First-principles data

Formula & Space group & System & Functional & Remark & Result \\
\hline
HfTiVTe6 & P3m1 & -1.6% biaxial strain in the (0001) plane & rev-vdW-DF2 & - & volume 26.5 Å^3/atom \\
MgCN$_2$ & I-42d, No. 122 & - & DFT-PBEsol & - & volume 13.8 Å^3/atom \\
Ti$_6$W$_5$Al & Immm, No. 71 & -1.5% uniaxial strain parallel to [100] & PBEsol+DMFT & - & largest long-lived d-shell local moment in the paramagnetic state 0.124 μB; maximum instantaneous local moment of a d shell 1.603 μB; quasiparticle mass renormalisation 1.072 \\
Ag4In4Se5S3 & P1 & - & GW (G0W0 from r²SCAN) & - & theoretical bandgap 0.96 eV \\
HfNbTaTiC$_4$ & P-1, No. 2 & biaxial ε$_∥$ = -2.4%, (100) plane & DFT-HSE06 & - & volume 10.7 Å^3/atom \\
MoGa$_2$SbO$_8$ & Cmmm, No. 65 & - & SCAN & not the ground state & magnetization M 0.08 Bohr magnetons per atom \\
Mg3Hg2S5 & I-4m2 & - & DFT-PBEsol & doubtful & average electronic part of the relative permittivity 6.120; directionally averaged long-wavelength refractive index 2.474 \\
ZrCo$_3$Al$_2$ & P4/mmm, No. 123 & - & MACE-MPA-0 (machine-learned potential) & - & volume 13.1 Å^3/atom \\
MnCr$_2$SnSe$_6$ & R3, No. 146 & - & DFT-HSE06 & doubtful: it includes the strain energy of another functional's geometry & ΔE$_f$ -0.68 eV atom⁻¹ \\
Al$_2$B$_2$P$_3$As & P3m1, No. 156 & - & PET-MAD-S 1.6 (machine-learned potential) & - & lowest q = 0 optical phonon frequency ν$_{opt}$ (minus sign if imaginary) 74.45 1/cm \\
RhGa$_2$Al$_6$ & P-62m, No. 189 & - & DFT-HSE06 & - & D(E) averaged from about 0.2 eV below to about 0.2 eV above E$_F$ 0.205 states/eV per atom \\
CsLaCdSe$_3$ & Cmcm, No. 63 & - & DFT-HSE06 & - & theoretical bandgap 3.05 eV \\